When La₄O₄Te₃ [Amm2, orthorhombic] is calculated with r2SCAN, the electrons per atom (filled shells, Te 5s) is 1.8, the band centre from the valence band top (filled shells, Te 5s) is -10.92 eV, the electrons per atom (filled shells, Te 5p) is 4.4 and the band centre from the valence band top (filled shells, Te 5p) is -2.46 eV.
We ran r2SCAN on MoV₂Nb₈ [C2/m, monoclinic] and found that its electrons per atom (filled shells, Nb 4d) is 4.3, its band centre from the Fermi level (filled shells, Nb 4d) is -1.81 eV, its electrons per atom (filled shells, V 3d) is 3.8, its band centre from the Fermi level (filled shells, V 3d) is -1.37 eV, its electrons per atom (filled shells, Mo 4d) is 5.3 and its band centre from the Fermi level (filled shells, Mo 4d) is -1.95 eV.
When C₁₁H₆F₅NO₂ [P1̄, triclinic] is calculated with r2SCAN+rVV10, the electrons per atom (filled shells, C 2p) is 2.4, the band centre from the valence band top (filled shells, C 2p) is -5.32 eV, the electrons per atom (filled shells, H 1s) is 0.6, the band centre from the valence band top (filled shells, H 1s) is -6.10 eV, the electrons per atom (filled shells, O 2p) is 4.6 and the band centre from the valence band top (filled shells, O 2p) is -4.28 eV.
We ran r2SCAN+rVV10 on C₇H₅BrN₂S [P1̄, triclinic] and found that its electrons per atom (filled shells, C 2p) is 2.7, its band centre from the valence band top (filled shells, C 2p) is -4.79 eV, its electrons per atom (filled shells, H 1s) is 0.7, its band centre from the valence band top (filled shells, H 1s) is -6.55 eV, its electrons per atom (filled shells, N 2p) is 3.4 and its band centre from the valence band top (filled shells, N 2p) is -4.59 eV.
When GdHBrF [R3̄m, rhombohedral] is calculated with r2SCAN+rVV10, the electrons per atom (filled shells, Br 4p) is 5.3, the band centre from the valence band top (filled shells, Br 4p) is -1.50 eV, the electrons per atom (filled shells, F 2p) is 5.5 and the band centre from the valence band top (filled shells, F 2p) is -5.03 eV.
We ran r2SCAN on Zn₃Cu₉La [C2/m, monoclinic] and found that its electrons per atom (filled shells, La 5d) is 2.7, its band centre from the Fermi level (filled shells, La 5d) is -2.69 eV, its electrons per atom (filled shells, La 4f) is 0.2, its band centre from the Fermi level (filled shells, La 4f) is -2.25 eV, its electrons per atom (filled shells, Cu 3d) is 9.8 and its band centre from the Fermi level (filled shells, Cu 3d) is -3.14 eV.
When TcCs₂P₂ [Ibam, orthorhombic] is calculated with r2SCAN+rVV10, the electrons per atom (filled shells, Cs 5p) is 5.9, the band centre from the Fermi level (filled shells, Cs 5p) is -10.54 eV, the electrons per atom (filled shells, Tc 4d) is 6.2, the band centre from the Fermi level (filled shells, Tc 4d) is -3.23 eV, the electrons per atom (filled shells, P 3p) is 3.9 and the band centre from the Fermi level (filled shells, P 3p) is -3.35 eV.
When NaBS₂O₈ [P2/c, monoclinic] is calculated with r2SCAN, the electrons per atom (filled shells, B 2p) is 1.1, the band centre from the valence band top (filled shells, B 2p) is -7.49 eV, the electrons per atom (filled shells, S 3p) is 1.3, the band centre from the valence band top (filled shells, S 3p) is -6.38 eV, the electrons per atom (filled shells, O 2p) is 4.8 and the band centre from the valence band top (filled shells, O 2p) is -2.94 eV.